Calculated properties

Formula & Space group & Case & Method & Remark & Result \\
\hline
Cu2O3 & Cmmm & Cd substituting for Cu (site 2 of 3), 1 in 12 & DFT-HSE06 & - & cell spin magnetic moment 3.128 μ_B; largest local spin magnetic moment μ$_{spin}$ 0.506 μ_B \\
Al$_2$Te$_2$ClI & Cm, #8 & point defect $\mathrm{Hg_{Al}}$ (next to 1 Cl), 1 in 12 & r2SCAN+D3(BJ)-ATM & - & cell spin magnetic moment 1 μ_B; largest local spin magnetic moment μ$_{spin}$ 0.404 μ_B \\
Mo$_2$VSe$_2$Te$_4$ & P3m1, #156 & point defect $\mathrm{Se_{Te}}$[0] (site 1 of 4), 36-atom cell & rVV10 & doubtful: the moment doesn't fit the electron count, so bands are partly filled on this k-mesh & cell spin magnetic moment 4.168 μ_B; largest local spin magnetic moment μ$_{spin}$ 1.100 μ_B \\
Pt7Sn & Fm-3m & Ni substituting for Pt (next to 12 Pt), 1 in 28 & DFT-HSE06 & doubtful & cell spin magnetic moment 7.244 μ_B \\
WSnS$_4$ & Cm, #8 & point defect $\mathrm{Fe_{W}}$, 1 in 6 & HSEsol & - & cell spin magnetic moment 0.418 μ_B; largest local spin magnetic moment μ$_{spin}$ 2.680 μ_B \\
triclinic CaGe$_2$O$_5$ & - & point defect $\mathrm{Nb_{Ca}}$, 16.7% Nb & DFT-PBEsol & doubtful: the moment doesn't fit the electron count, so bands are partly filled on this k-mesh & cell spin magnetic moment 1.975 μ_B; largest local spin magnetic moment μ$_{spin}$ 1.066 μ_B \\
2H-SiC & - & point defect $\mathrm{Ir_{Si}}$, 6.25% Ir & LMBJ & - & cell spin magnetic moment 1 μ_B; largest local spin magnetic moment μ$_{spin}$ 0.416 μ_B \\
ScNi$_5$ & P6/mmm, #191 & point defect $\mathrm{Al_{Ni}}$ (6-fold site), 10% Al & rSCAN & doubtful & cell spin magnetic moment 1.775 μ_B \\
In$_5$Ga$_2$As$_7$ & P1, #1 & point defect $\mathrm{In_{As}}$[0] (site 4 of 7), 28-atom cell & TM & doubtful & cell spin magnetic moment 0.444 μ_B; largest local spin magnetic moment μ$_{spin}$ 0.065 μ_B \\
In$_3$Al$_3$N$_5$P & Cm, #8 & point defect $\mathrm{Ge_{Al}}$ (site 2 of 3), 1 in 9 & rVV10 & doubtful & cell spin magnetic moment 0.333 μ_B; largest local spin magnetic moment μ$_{spin}$ 0.086 μ_B \\
Cs2Ba3Cu2Sb2S10 & P-1 & Ge substituting for Sb, 1 in 4 & r2SCAN+D3(BJ)-ATM & - & cell spin magnetic moment 1 μ_B; largest local spin magnetic moment μ$_{spin}$ 0.143 μ_B \\
In$_6$AlAs$_2$Sb$_5$ & Cm, #8 & point defect $\mathrm{v_{In}}$[0] (site 4 of 6), 42-atom cell & rev-vdW-DF2 & doubtful: the moment doesn't fit the electron count, so bands are partly filled on this k-mesh & cell spin magnetic moment 0.591 μ_B; largest local spin magnetic moment μ$_{spin}$ 0.100 μ_B \\
CuC$_2$N$_3$ & Cmcm, #63 & point defect $\mathrm{As_{Cu}}$, 1 in 6 & r2SCAN+D3(BJ) & - & cell spin magnetic moment 2 μ_B; largest local spin magnetic moment μ$_{spin}$ 0.665 μ_B \\
BaCrS2 & P4/nmm & Y substituting for Ba, 1 in 8 & mBEEF & doubtful & cell spin magnetic moment 0.178 μ_B; largest local spin magnetic moment μ$_{spin}$ 3.765 μ_B \\
Cd$_2$HfSnO$_6$ & R3, #146 & point defect $\mathrm{Al_{Sn}}$, 1 in 4 & DFT-r2SCAN & - & cell spin magnetic moment 1 μ_B; largest local spin magnetic moment μ$_{spin}$ 0.121 μ_B \\
CaGd$_2$O$_4$ & Fd$\bar{3}$m, #227 & point defect $\mathrm{v_{O}}$[0], 28-atom cell & DFT-r2SCAN & - & cell spin magnetic moment 56 μ_B; largest local spin magnetic moment μ$_{spin}$ 6.919 μ_B \\
SrV$_2$O$_5$ & P2$_1$/m, #11 & point defect $\mathrm{Va_{O}}$[0] (next to 1 V), 32-atom cell & vdW-DF-cx & - & cell spin magnetic moment 2 μ_B; largest local spin magnetic moment μ$_{spin}$ 2.417 μ_B \\
CaP$_2$O$_4$H$_4$ & C2/c, #15 & point defect $\mathrm{v_{P}}$[0], 44-atom cell & vdW-DF-C09 & - & cell spin magnetic moment 1 μ_B; largest local spin magnetic moment μ$_{spin}$ 0.484 μ_B \\
GdH2O2Cl & P21/m & neutral H vacancy (site 2 of 2), 24-atom cell & DFT-PBEsol & - & cell spin magnetic moment 29 μ_B; largest local spin magnetic moment μ$_{spin}$ 6.887 μ_B \\
ScGa$_3$Al$_2$N$_6$ & R3, #146 & point defect $\mathrm{C_{N}}$ (site 2 of 4), 1 in 24 & DFT (LDA) & - & cell spin magnetic moment 1 μ_B; largest local spin magnetic moment μ$_{spin}$ 0.445 μ_B \\
thortveitite-type Sc2Ge2O7 & C2/m & V substituting for Ge, 1 in 6 & DFT-r2SCAN & - & cell spin magnetic moment 1 μ_B; largest local spin magnetic moment μ$_{spin}$ 0.777 μ_B \\
Mg$_2$SiTe$_4$ & I$\bar{4}$2m, #121 & point defect $\mathrm{Bi_{Si}}$, 1 in 8 & MS-B86bl & - & cell spin magnetic moment 0.998 μ_B; largest local spin magnetic moment μ$_{spin}$ 0.113 μ_B \\
SrPb$_3$Ti$_4$O$_{12}$ & Amm2, #38 & point defect $\mathrm{Al_{Pb}}$ (site 1 of 3), 1 in 6 & DFT-PBEsol & doubtful: the moment doesn't fit the electron count, so bands are partly filled on this k-mesh & cell spin magnetic moment 0.778 μ_B; largest local spin magnetic moment μ$_{spin}$ 0.138 μ_B \\
scheelite-type LuVO4 & I41/a & Dy substituting for Lu, 1 in 4 & DD-r2SCANH & - & cell spin magnetic moment 5 μ_B; largest local spin magnetic moment μ$_{spin}$ 4.887 μ_B \\
CsPH & P1 & neutral H vacancy (3-fold site), 36-atom cell & vdW-DF2 & - & cell spin magnetic moment 1.003 μ_B; largest local spin magnetic moment μ$_{spin}$ 0.217 μ_B \\
Sc2InAl3N6 & Pmm2 & Hg substituting for Al (site 3 of 3), 1 in 12 & DFT-PBEsol & doubtful: the moment doesn't fit the electron count, so bands are partly filled on this k-mesh & cell spin magnetic moment 0.787 μ_B; largest local spin magnetic moment μ$_{spin}$ 0.134 μ_B \\
CsGeO6I & P312 & neutral F interstitial, 27-atom cell & TASK & - & cell spin magnetic moment 1 μ_B; largest local spin magnetic moment μ$_{spin}$ 0.523 μ_B \\
GdP5 & P21/m & La substituting for Gd, 1 in 6 & SOGGA & doubtful & cell spin magnetic moment 34.71 μ_B; largest local spin magnetic moment μ$_{spin}$ 6.795 μ_B \\
Zn$_3$S$_2$Se & P3m1, #156 & point defect $\mathrm{v_{Zn}}$[0] (next to 4 S), 24-atom cell & DFT-r2SCAN & doubtful: the moment doesn't fit the electron count, so bands are partly filled on this k-mesh & cell spin magnetic moment 0.777 μ_B; largest local spin magnetic moment μ$_{spin}$ 0.115 μ_B \\
Na$_2$MnSiSe$_4$ & P$\bar{4}$, #81 & point defect $\mathrm{Mn_{Na}}$[0] (site 3 of 3), 32-atom cell & optB86b-vdW & doubtful: the moment doesn't fit the electron count, so bands are partly filled on this k-mesh & cell spin magnetic moment 4.174 μ_B; largest local spin magnetic moment μ$_{spin}$ 4.177 μ_B \\
orthorhombic CuGeO$_3$ & - & point defect $\mathrm{As_{Ge}}$, 1 in 8 & optB86b-vdW+U & not the ground state & cell spin magnetic moment 7.037 μ_B; largest local spin magnetic moment μ$_{spin}$ 0.697 μ_B \\
Ba$_2$Bi$_2$Se$_5$ & P$\bar{3}$m1, #164 & point defect $\mathrm{As_{Se}}$ (next to 3 Bi), 1 in 20 & DFT-PBEsol & doubtful: the moment doesn't fit the electron count, so bands are partly filled on this k-mesh & cell spin magnetic moment 0.778 μ_B; largest local spin magnetic moment μ$_{spin}$ 0.447 μ_B \\